Computed values

Compound; System; Functional; Hydrogen adsorption energy calculated with the RPBE functional [eV]; Oxygen adsorption energy calculated with the RPBE functional [eV]; RPBE adsorption energy difference E_ads(H) − E_ads(O) [eV]
τ-Sc2Ni21B6; (1 1 1)-oriented surface; RPBE; -0.56; -0.42; -0.15